| Formula | Symmetry | System | Functional | Remark | Result |
|---|---|---|---|---|---|
| rhombohedral SnCd₄Se₅ | No. 166 | - | WC | doubtful | near-Fermi-level density of states (DOS, window half-width ≈ 0.2 eV) 0.115 states/eV per atom |
| trigonal NiPt₂ | No. 164 | - | r²SCAN+SOC | - | near-Fermi-level density of states (DOS, window half-width ≈ 0.2 eV) 0.790 states/eV per atom; maximum site-projected spin moment 1.101 μ_B; magnitude of the largest atomic orbital magnetic moment 0.050 μ_B |
| FeNi2Te4 | C2/m | - | DFT-r2SCAN | - | near-Fermi-level density of states (DOS, window half-width ≈ 0.2 eV) 0.645 states/eV per atom; spin polarisation of the electronic states near the Fermi level -18.42 %; maximum site-projected spin moment 1.914 μ_B |
| tetragonal InCu₂Sc₂ | No. 127 | - | LAK | - | near-Fermi-level density of states (DOS, window half-width ≈ 0.2 eV) 0.626 states/eV per atom |
| Lu4ScTl5 | P4/mmm | - | DFT-PBEsol | - | near-Fermi-level density of states (DOS, window half-width ≈ 0.2 eV) 0.850 states/eV per atom |
| orthorhombic AgCoVNb₅ | No. 25 | - | DFT (LDA) | - | near-Fermi-level density of states (DOS, window half-width ≈ 0.2 eV) 1.101 states/eV per atom |
| L12 CuAu₃ | - | (111) biaxial strain, ε = +1% | TM | doubtful | near-Fermi-level density of states (DOS, window half-width ≈ 0.2 eV) 0.315 states/eV per atom; mean Fermi velocity ⟨vF⟩ 8.765 10⁵ m/s |
| monoclinic Cr₂TiS₆ | No. 12 | - | DFT-HSE06 | - | near-Fermi-level density of states (DOS, window half-width ≈ 0.2 eV) 0.307 states/eV per atom; spin polarisation of the electronic states near the Fermi level 37.10 %; maximum site-projected spin moment 2.812 μ_B |
| rhombohedral Ni₃N₂ | No. 167 | - | LAK | - | near-Fermi-level density of states (DOS, window half-width ≈ 0.2 eV) 0.983 states/eV per atom |
| NiAs-type IrSn | P63/mmc | - | SG4 | - | near-Fermi-level density of states (DOS, window half-width ≈ 0.2 eV) 0.398 states/eV per atom; mean Fermi velocity ⟨vF⟩ 7.721 10⁵ m/s |
| rhombohedral OsCl₂F₆ | No. 148 | - | rev-vdW-DF2 | doubtful: the average over energy may be far from the value at the Fermi level itself, and can even change the other way | near-Fermi-level density of states (DOS, window half-width ≈ 0.2 eV) 0.846 states/eV per atom |
| tetragonal AlAg₈ | No. 139 | - | SOGGA11 | doubtful | near-Fermi-level density of states (DOS, window half-width ≈ 0.2 eV) 0.328 states/eV per atom |
| monoclinic CoMn₂S₂O₄ | No. 8 | +1.6% strain applied along the [010] axis | rev-vdW-DF2 | - | near-Fermi-level density of states (DOS, window half-width ≈ 0.2 eV) 0.394 states/eV per atom; spin polarisation of the electronic states near the Fermi level 73.05 %; maximum site-projected spin moment 2.779 μ_B |
| trigonal Sn₃S₃Se₂Te | No. 156 | (0001) biaxial strain, ε = -1.6% | r²SCAN+D3(BJ) | doubtful: the average over energy may be far from the value at the Fermi level itself, and can even change the other way | near-Fermi-level density of states (DOS, window half-width ≈ 0.2 eV) 0.137 states/eV per atom |
| rhombohedral NiMo₂Ta | No. 166 | - | r²SCAN+rVV10 | - | near-Fermi-level density of states (DOS, window half-width ≈ 0.2 eV) 0.884 states/eV per atom; mean Fermi velocity ⟨vF⟩ 3.992 10⁵ m/s |
| tetragonal AlIn₂As₃ | No. 139 | - | BLYP | - | near-Fermi-level density of states (DOS, window half-width ≈ 0.2 eV) 0.520 states/eV per atom |
| tetragonal GaHgSe₂ | No. 140 | 6 GPa | GAM | - | near-Fermi-level density of states (DOS, window half-width ≈ 0.2 eV) 0.441 states/eV per atom |
| TiReSe4 | - | sheet | DFT (LDA) | - | near-Fermi-level density of states (DOS, window half-width ≈ 0.2 eV) 0.454 states/eV per atom |
| rhombohedral Hf₂Cr₂C₃ | No. 160 | (10-10) biaxial strain, ε = +2% | AM05 | doubtful: the average over energy may be far from the value at the Fermi level itself, and can even change the other way | near-Fermi-level density of states (DOS, window half-width ≈ 0.2 eV) 0.315 states/eV per atom |
| hexagonal AlAuTi | No. 194 | (10-10) biaxial strain, ε = +0.75% | DFT-r2SCAN | - | near-Fermi-level density of states (DOS, window half-width ≈ 0.2 eV) 0.876 states/eV per atom; strain energy 1.364 meV/atom; mean in-plane stress σ∥ (positive = tensile) 1.741 GPa |
| trigonal SnAl₂Rh₂ | No. 164 | constrained to the Rh₂In₂Sn lattice | LDA (VWN) | - | near-Fermi-level density of states (DOS, window half-width ≈ 0.2 eV) 0.498 states/eV per atom |
| Au2MgZn | P4/mmm | - | DFT-PBEsol | - | near-Fermi-level density of states (DOS, window half-width ≈ 0.2 eV) 0.241 states/eV per atom; mean Fermi velocity ⟨vF⟩ 12.85 10⁵ m/s |
| orthorhombic TiWSi₂ | No. 31 | - | TPSS | - | near-Fermi-level density of states (DOS, window half-width ≈ 0.2 eV) 0.448 states/eV per atom |
| monoclinic Pd₃Fe₅Cr₂ | No. 10 | - | DFT-PBEsol | doubtful | near-Fermi-level density of states (DOS, window half-width ≈ 0.2 eV) 0.992 states/eV per atom; spin polarisation of the electronic states near the Fermi level -20.23 %; maximum site-projected spin moment 2.857 μ_B |
| rhombohedral Sn₂Pt₄MgSr | No. 166 | +0.5% strain applied along the [0001] axis | v2-sregTM | - | near-Fermi-level density of states (DOS, window half-width ≈ 0.2 eV) 0.354 states/eV per atom |
| tetragonal InAg₃ | No. 139 | +1.6% strain applied along the [001] axis | MS2 | - | near-Fermi-level density of states (DOS, window half-width ≈ 0.2 eV) 0.300 states/eV per atom; mean Fermi velocity ⟨vF⟩ 12.29 10⁵ m/s |
| orthorhombic AuY | No. 63 | - | DFT-HSE06 | - | near-Fermi-level density of states (DOS, window half-width ≈ 0.2 eV) 0.590 states/eV per atom; mean Fermi velocity ⟨vF⟩ 4.202 10⁵ m/s |
| ZrIr2Au | P4/mmm | - | DFT-PBEsol | - | near-Fermi-level density of states (DOS, window half-width ≈ 0.2 eV) 0.741 states/eV per atom; mean Fermi velocity ⟨vF⟩ 3.454 10⁵ m/s |
| tetragonal Al₃RuCo₄ | No. 99 | - | MS1 | - | near-Fermi-level density of states (DOS, window half-width ≈ 0.2 eV) 0.559 states/eV per atom; spin polarisation of the electronic states near the Fermi level -22.92 %; maximum site-projected spin moment 1.977 μ_B |
| rhombohedral GaHf₆N | No. 148 | - | DFT (LDA) | - | near-Fermi-level density of states (DOS, window half-width ≈ 0.2 eV) 0.784 states/eV per atom |
| V2ReS6 | Cm | -1.5% uniaxial strain along [010] | HSEsol+SOC | - | near-Fermi-level density of states (DOS, window half-width ≈ 0.2 eV) 0.304 states/eV per atom |
| EuPtAl2 | Cmcm | - | HSE12s | - | near-Fermi-level density of states (DOS, window half-width ≈ 0.2 eV) 0.412 states/eV per atom; spin polarisation of the electronic states near the Fermi level 9.97 %; maximum site-projected spin moment 7.005 μ_B |